Formula, Symmetry, Method, Result
Ca2O5Tl2, "Cmc2_1, No. 36", "the study of doping limits (r2SCAN, against HSE06's band edges)", EC − EF at the n-type doping limit -0.13 eV; p-type doping limit relative to the valence band maximum 1.62 eV; lower of the n-type and p-type doping limits -0.13 eV
Al3Ba6IrLa2O15, "Cmc2_1, No. 36", "the study of doping limits (r2SCAN, against HSE06's band edges)", EC − EF at the n-type doping limit 2.59 eV
Ag2HgS2Se2Sn, "C2, No. 5", "the study of doping limits (r2SCAN+rVV10, against HSE06's band edges)", "EC − EF at the n-type doping limit -0.05 eV; p-type doping limit relative to the valence band maximum 0.29 eV; max(n-type doping limit below CBM, p-type doping limit above VBM) 0.29 eV"
Cu2GeS2Se, "Imm2, No. 44", "the study of doping limits (r2SCAN, against HSE06's band edges)", EC − EF at the n-type doping limit -0.11 eV; p-type doping limit relative to the valence band maximum -1.01 eV
Tl3NdSe3, P21/m, "the study of doping limits (r2SCAN+rVV10, against HSE06's band edges)", EC − EF at the n-type doping limit 0.05 eV; p-type doping limit relative to the valence band maximum 0.00 eV
calcite-type indium(III) borate, -, "the study of doping limits (r2SCAN, against HSE06's band edges)", EC − EF at the n-type doping limit -0.68 eV
Ca8Ta16O31, Pm, "the study of doping limits (r2SCAN, against HSE06's band edges)", EC − EF at the n-type doping limit 1.50 eV; p-type doping limit relative to the valence band maximum -1.15 eV
BaBi2O4, "C2/m, No. 12", "the study of doping limits (r2SCAN+rVV10, against HSE06's band edges)", EC − EF at the n-type doping limit 0.57 eV